Compound & Space group & Case & Theory & Remark & Result \\
\hline
gaseous CH2Br⁺ & - & singlet, cation of: bromomethyl radical & ωB97X-D3(BJ) & - & C(center)–H(ligand) distance 1.089 Å; distance between C and Br 1.736 Å; Br–C–H interatomic angle 119 degrees; angle subtended at C by two H atoms 121 degrees \\
thermal PtSi ALD on PtSi(011) (Si termination, b < a < c) with Pt(CH$_3$)$_2$(CO)$_2$ precursor followed by SiH$_2$I$_2$ co-reactant & - & doses: 10 Pa for 2 s then 100 Pa for 10 s, with 5 s purges & a mean-field microkinetic model on RPBE//rev-vdW-DF2 (worse than guessing on published processes) & this model missed its lab check; growth from the precursor alone may be false; the model has no sink for the precursor's carbon, so any that stays limits growth; saturation is unsure, as dense layers rebuild the surface; unlimited, CVD-like growth from an endless supply of gas, off the film's composition, with solid C favoured; not yet steady & net growth per cycle of platinum at a deposition temperature of 400 °C 0.73 atoms/nm²; net growth per cycle of silicon at a deposition temperature of 400 °C 0.027 atoms/nm² \\
dissociation of Zr(SH)$_3$⁺ into Zr(SH)$_2$⁺ and SH in the gas phase & - & - & ωB97M-V//ωB97X-D3(BJ) & not checked against measurements & ΔE$_{diss}$(0 K) 3.74 eV \\
alpha-cristobalite SiO$_2$ (101) surface, single silanol coverage 4.9 /nm² & - & reaction O-AlEt2* + H2O + H2O → O-AlEt(OH)* + C2H6 + H2O (co-reactant's ligand exchange; following O-H* + AlEt3 → O-AlEt2* + C2H6; the grafted Al is bonded to one O and one OH of the surface), 1.63 nm² surface cell & transition-state theory on r²SCAN+rVV10 & this method missed its lab check on barriers & log10 k (s⁻¹) for barrier crossing from the adsorbed state, 100 °C 4.2; log10 k (s⁻¹) for barrier crossing from the adsorbed state, 200 °C 5.8; log10 k (s⁻¹) for barrier crossing from the adsorbed state, 300 °C 6.9; log10 k (s⁻¹) for barrier crossing from the adsorbed state, 400 °C 7.6 \\
elementary step BHOC(CH$_3$)(CHC(CH$_3$)(O))(ads) → acac(ads) + BH(ads) on the Ni(111) surface & - & acac: acetylacetonate & RPBE//rev-vdW-DF2 & not checked against measurements & energy change of the surface reaction, each species adsorbed on its own 0.58 eV \\
ZnInGaO$_4$ & R3m & substitutional Fe on the In site & DD-RSH-CAM & this charge state isn't settled & d$_{NN}$(Fe–O) at q = +3 1.93 Å; Fe dopant offset from the lattice site at q = +3 0.21 Å; d$_{NN}$(Fe–O) at q = +1 2.00 Å; Fe dopant offset from the lattice site at q = +1 0.12 Å; d$_{NN}$(Fe–O) at q = 0 2.05 Å; Fe dopant offset from the lattice site at q = 0 0.02 Å \\
amorphous 2:1:1 indium-gallium-zinc oxide & - & O atom (bonded to 2 In, 1 Ga and 1 Zn; 3.17 Å from the defect) at an O vacancy (charge 0; the missing O was bonded to 3 In and 1 Ga; nearest metals In at 1.5 Å, In at 1.9 Å, Ga at 2.4 Å, In at 2.8 Å and Zn at 3.2 Å) & DFT-r2SCAN & not checked against measurements; a learned potential made the glass; includes a lasting rearrangement of the glass; with the core hole its sign may differ & O 1s BE shift (initial state only) vs. mean O BE of the defect-free film 0.13 eV; O 1s binding energy shift in the initial-state approximation, relative to the same atom without the defect -0.17 eV \\
diamond-cubic Ge & - & C on a lattice site, charge state 0, 1×10²⁰ defects per cm³ & r²SCAN + T-matrix and Boltzmann transport & this method missed its lab check & κ$_{lat}$(200 K) 69.5 W/m-K; κ$_{lat}$(400 K) 35.7 W/m-K; κ$_{lat}$(600 K) 24.1 W/m-K \\
β-Si$_3$N$_4$(0001) with 6.0 NH$_2$/nm² and 6.0 NH/nm² & - & band of the bend of NH bonded to two Si (the 2nd highest in wavenumber of 4 such; one mode per cell) at the reacting site after the step N-HfCl3* + NH3 → N-HfCl2(NH2)* + HCl (earlier: HfCl4 binds at N-H and loses Cl as HCl), cell area 1.5 nm² & DFT-PBEsol & not checked against measurements; the product may have lower forms; rough, from few k-points & infrared band strength per cell, summed over the two in-plane axes 280 km/mol \\
the reaction CCHCH2CO* + O* → CCHCHCO* + OH* on Ru(0001) & - & - & r²SCAN+rVV10//rev-vdW-DF2 & not checked against measurements & energy change of the surface reaction, each species adsorbed on its own 0.26 eV \\
HfAl & Cmcm & Hf-Al divacancy & r²SCAN + transition-state theory with r²SCAN vibrations & this method missed its lab check on diffusion in compounds; a lower path may exist & log10(D$_{defect}$,c / cm² s⁻¹) at 300 °C -10.0 \\
reactant complex (RC) for the ligand-exchange reaction Ga(CH$_3$)$_3$ + AlH(CH$_3$)$_2$ → GaH(CH$_3$)$_2$ + Al(CH$_3$)$_3$ in the gas phase & - & total electron spin 0 & PW6B95-D3(BJ)//ωB97X-D3(BJ) & not checked against measurements & enthalpy at 298 K with respect to the infinitely separated reactants -61.9 kJ mol⁻¹ \\